Simulation summary

| Formula | Space group | System | Method | Remark | Result |
|---|---|---|---|---|---|
| RuH | Fm-3m | Ti substituting for Ru, 1 in 16 | PBEsol+DMFT | - | largest lasting moment of a d shell in the paramagnet 0.162 μB; largest instantaneous moment of a d shell 1.578 μB |
| CsBi₂F₇ | - | slab cut parallel to the (100) plane, ~7 Å thick, indexed on the ordered crystal's axes | MS1 | - | electron affinity 2.64 eV |
| SrMgGa4 | - | (10-10) film, about 12 Å thick (on the ordered crystal's own axes), with Al for the outermost Ga | DFT-PBEsol | doubtful | density of states within about 0.2 eV of the Fermi level 0.444 states/eV per atom |
| V₄Cr₅(100) surface | I4/mmm | slab thickness = 8.6 Å | DFT (r2SCAN) | - | density of states within about 0.2 eV of the Fermi level 1.081 states/eV per atom |
| MgCu₂SiS₂TeSe | Cm | - | DFT (r2SCAN) | doubtful | hole mass (harmonic mean over directions) 0.539 m_e |
| BaSrGe₂N₄ | I4̄ | - | AM05 | - | electron effective mass 0.31 m_e |
| CuInSn(100) surface | P4/nmm | slab thickness = 4.5 Å | DFT-PBEsol | - | work function 4.19 eV |
| CoNi₃Cu₃ | Cm | - | DFT-PBEsol | - | volume 10.8 Å³/atom |
| Pt₄Si | P4/nmm | neutral Pt vacancy (12-fold site), 40-atom cell, Si-rich growth conditions | PET-OMat-S (machine-learned potential) | - | formation energy 0.44 eV |
| CuMnSnSe₄ | Imma | neutral Sn-on-Mn antisite defect, periodic cell with 28 atoms | hybrid DFT (HSE06) | - | density of states within about 0.4 eV of the Fermi level 0.207 states/eV per atom; spin polarisation near the Fermi level 31.06 %; net spin moment of the cell 11.56 μB; largest spin moment on one atom 4.340 μB |
| Na₂InBiI₆ | R3 | neutral In-on-Na antisite defect (site 1 of 2), periodic cell with 40 atoms | TM | - | computed widest gap near the Fermi level 1.562 eV; computed gap between filled and empty levels 1.562 eV |
| Zr₃Sn | Cmcm | - | LDA (VWN) | - | density of states within about 0.2 eV of the Fermi level 0.967 states/eV per atom |
| Pt2In3 | C2/m | - | HISS | - | density of states within about 0.4 eV of the Fermi level 0.188 states/eV per atom |
| HfSeTe | P3̄m1 | - | DFT (LDA) | - | density of states within about 0.2 eV of the Fermi level 0.199 states/eV per atom |
| La₂Ir₄Sn₃Ge | P4̄m2 | neutral Ir vacancy (site 3 of 3), periodic cell with 30 atoms | DFT (r2SCAN) | - | mean outward shift of the defect site's first shell of neighbours -0.087 Å; largest shift of a host atom 0.362 Å |
| Ta4Rh | I4/m | - | PBEsol+DMFT | - | computed band gap 0.00 eV |